Calculated properties

A neutral nitrogen interstitial in hexagonal Fe1 Ga2 Zr6 [P6̄2m] (27-atom cell) was studied in GGA-PBEsol, where its density of states within about 0.4 eV of the Fermi level equals 0.950 states/eV per atom.
Within LDA, gallium on the indium site (10-fold site) in monoclinic Ag4 In5 [C2/m] (1 in 15) (remark: doubtful: it includes the strain energy of another functional's geometry) is found to have a substitution energy of -0.02 eV.
Ruthenium on the gallium site (site 2 of 3) in triclinic ordered In₀.₆₂₅Ga₀.₃₇₅P₀.₆₂₅Sb₀.₃₇₅ [P1] (1 in 6) was studied in r²SCAN (remark: doubtful: the moment doesn't fit the electron count, so bands are partly filled on this k-mesh), where its computed gap between filled and empty levels equals 0.000 eV.
Y substituting for Ca in Ca2Pd3Al4Ge [P-4m2] (1 in 8) was studied in r²SCAN, where its density of states within about 0.4 eV of the Fermi level equals 0.433 states/eV per atom.
The (001) surface of WTiO4 [P21] (5.1 Å film) was studied in WC, where its electron affinity equals 5.57 eV.
Within r²SCAN, triclinic ordered NiNb₂S₄Te₀.₅Se₁.₅ [P1] (remark: doubtful: it includes the strain energy of another functional's geometry) is found to have a formation energy of -0.89 eV/atom.
Within HSE, a nanosheet of Ca1 I6 Sr2 is found to have an electron affinity of 2.28 eV.
monoclinic ordered Ga₀.₂₅Al₀.₇₅As₀.₂₅P₀.₂₅Sb₀.₅ [Cm] was studied in WC, where its hole mass (harmonic mean over directions) equals 0.170 m_e.
Within r2SCAN+rVV10, Pb substituting for Ta in L12 TaCo3 [Pm-3m] (1 in 8) is found to have a density of states within about 0.4 eV of the Fermi level of 0.874 states/eV per atom.
Phosphorus on the arsenic site in cubic As4 Si3 [P4̄3m] (1 in 16) was studied in TPSS (remark: doubtful: it includes the strain energy of another functional's geometry), where its substitution energy equals -0.16 eV.
Within LDA, a neutral tin-site vacancy in a sheet of Br3 Li1 Sn1 (20-atom cell) (remark: doubtful) is found to have an ionization energy of 6.22 eV.
Fluorine on the oxygen site in trigonal Cl2 Cu3 H6 Mg1 O6 [P3̄m1] (1 in 18) was studied in HSEsol, where its computed widest gap near the Fermi level equals 1.515 eV, its computed gap between filled and empty levels equals 1.515 eV, its net spin moment of the cell equals 8 μB and its largest spin moment on one atom equals 0.765 μB.